Hf₃InN (No. 221) (lattice parameters set to Ti₃InN values) was studied in HISS, where its calculated E_gap equals 0.00 eV.

VMo (No. 221) was studied in HSE12s, where its calculated E_gap equals 0.00 eV.